Crystal; Symmetry; Case; Theory; Remark; Result
α-aluminum fluoride; R-3c, #167; lead dopant on an aluminum site, chemical potentials referenced to the elemental phases; HSE06; not checked against measurements; "formation energy with the Fermi level at midgap 8.82 eV; energetically most favorable charge state, Fermi level halfway between VBM and CBM -1 e; defect formation energy ΔH_D,q (q = +1, E_F = E_V) 4.73 eV; defect formation energy ΔH_D,q (q = 0, E_F = E_V) 9.04 eV; defect formation energy ΔH_D,q (q = -1, E_F = E_V) 14.09 eV"
amorphous Si52N56H16 (a model of Si-rich SiN:H at 13 at.% H concentration); -; reaction Si-N + HCl → Si-Cl + H-N of one molecule with one Si-N bond, at one 1.76 Å bond picked for a low product, with the attacked Si bonded to 1 H, 2 N and 1 Si, and the leaving N to 3 Si at angles of 119° and 125° to the bond; rev-vdW-DF2 on r²SCAN+rVV10 geometries; "the same calculation in r2SCAN+rVV10 missed its lab check on reaction energies; the glass is a bond-switching model"; reaction energy ΔE referenced to the isolated molecule and the bare glass, negative if favorable -0.81 eV
non-crystalline In–Ga–Zn oxide with [In]:[Ga]:[Zn] = 10:1:1; -; "O atom (neighbours Ga at 1.88 Å (which has 4 O), In at 2.17 Å (5 O), Zn at 2.25 Å (4 O), In at 2.33 Å (6 O); 2.38 Å from the defect) at an O vacancy holding one H (charge +1; as H on metal; the missing O was bonded to 2 Ga and 1 Zn; nearest metals Ga at 1.8 Å, Zn at 1.9 Å, Ga at 2.8 Å, Ga at 3.2 Å and In at 3.5 Å)"; LAK on r²SCAN geometries; "such values missed their lab check; a learned potential made the glass"; "NQCC C_Q for ¹⁷O 1.98 MHz; electric field gradient asymmetry parameter 0.78"
sinoite (disilicon dinitride oxide); -; molybdenum dopant on a silicon site; r²SCAN with HSE06 band edges; "less sure for a partly filled d or f shell; an unsure finite-size correction; a charge may not be stable; the host's gap may be too narrow"; "(3-/4-) transition level above the valence band 5.82 eV; (3-/4-) transition level below the conduction band 0.79 eV"
Zn_Si at the (131) twin boundary in C54 TiSi2; -; 1 solute atom per 0.73 nm², axes chosen with a < b < c; r²SCAN; not checked against measurements; "free-surface minus interface segregation energy per solute atom (Rice-Wang, negative = embrittling), with the most stable site on either fracture surface -0.36 eV; work of separation with solute minus that without, per area (solute at the most stable site of either fracture surface) -0.08 J/m2; surface binding energy of the solute with respect to a substitutional site in bulk TiSi2, most stable site on either fracture surface, negative for binding -0.92 eV"
amorphous SiO2 with 4.1 OH per nm²; -; "band of the bend of OH bonded to Si (mixed with the antisymmetric Si-O stretch of OH bonded to Si; the 3rd highest in wavenumber of 3 such; one mode per cell) at the reacting site after the step (O)2Hf(NEtMe)2* + H2O → (O)2Hf(NEtMe)(OH)* + HNEtMe (earlier: Hf(NEtMe)4 binds at O-H and loses NEtMe as HNEtMe, then the grafted group loses NEtMe as HNEtMe to another O-H), 1.5 nm² cell"; PBEsol; "such values missed their lab check in r2SCAN+rVV10; one small patch, and a learned potential made the glass; the product may have lower forms"; harmonic frequency ω 832 cm^-1
bulk GaN (P63mc) in which titanium occupies 2.78% of the gallium positions (impurity density 1.2×10²¹ cm⁻³); -; periodic neutral doping, host r2SCAN lattice, single mirror plane at the site, without spin-orbit coupling; HSE06 on r²SCAN geometries; "not checked against measurements; another form is close in energy, and other methods may prefer it"; impurity potential seen by electrons 1.21 eV from E_C at a crystal momentum transfer of 0.61 Å⁻¹ (rms matrix element × V_cell) 32 eV Å³
β-silicon nitride; P63/m, #176; titanium dopant on a silicon site adjacent to a carbon dopant on a silicon site, charge -1, spin 1/2, about Cs symmetry, nucleus: Ti with 5 N at 1.93 to 2.42 Å, part of the defect and with the most spin; PBEsol on HSE06 geometries; "transition-metal guests' couplings missed their lab check; much of the isotropic part may be the PAW potential's error; the orbital term is left out, and may be large"; ⁴⁷Ti isotropic hyperfine coupling constant 19.4 MHz